DFT results

SnPbPt2S3Se5, sheet / PBEsol (remark: doubtful: it includes the strain energy of another functional's geometry) / enthalpy of mixing from the two-dimensional end members Sn$_2$Pt$_2$S$_3$Se$_5$ and Pb$_2$Pt$_2$S$_3$Se$_5$ of the same structure type: 2.047 meV atom⁻¹